Task: estimate the AM05 result for a neutral Se vacancy in Ba3Cu2Fe2O5Se2 in I4/mmm (28-atom cell) (remark: not the ground state).
Answer: near-Fermi-level density of states (DOS, window half-width ≈ 0.4 eV) 0.413 states/eV per atom, spin polarization near the Fermi level -24.35 %, net μ_spin per cell 15.69 μB and largest local spin magnetic moment μ_spin 3.328 μB

Task: estimate the r2SCAN+SOC result for niobium-site titanium (site 1 of 2) in ZrNb2VN4 in Pmm2 (1 in 8).
Answer: near-Fermi-level density of states (DOS, window half-width ≈ 0.4 eV) 0.406 states/eV per atom